At the DFT (r2SCAN) level, YNb4TcRu4 (space group #83) shows an E_form of -0.32 eV atom⁻¹.
According to optB86b-vdW, ordered BiI0.5Cl0.5 (space group #8) has an E_form of -0.49 eV atom⁻¹.
According to r2SCAN+rVV10, CsRbCa2F6 (space group #225) has an E_form of -3.77 eV atom⁻¹.
At the r2SCAN+rVV10 level, Sr3Bi4I2 (space group I4/mmm) shows an E_form of -1.13 eV atom⁻¹.
At the DFT (r2SCAN) level, Cs2Mg(CO3)2 (space group #166) shows an E_form of -1.98 eV atom⁻¹.
According to r2SCAN+D4, ZrNCl (space group R-3m) has an E_form of -2.19 eV atom⁻¹.
At the DFT (r2SCAN) level, CsGaSiO4 (space group #33) shows an E_form of -2.57 eV atom⁻¹.
At the DFT (r2SCAN) level, CsTl2Cl3 (space group P-3m1) shows an E_form of -1.52 eV atom⁻¹.